Crystal & Case & Theory & Remark & Energy of the transition state relative to the gas-phase reactant [eV] \\
\hline
Ni(CH₂CHCH₂)₂* → Ni(CH₂CHCH₂)(CH₂CCH₂)* + H* on the Ni-terminated (100) surface of δ-Ni₂Si (b < a < c setting) with 2.9 N(CH₃)₂/nm² preadsorbed & simulation cell of 1.05 nm² in the surface plane & rev-vdW-DF2 & this method missed its lab check on clean surfaces' barriers; the layer rearranges into a higher form than its reference, and a lower one may exist & -0.60 \\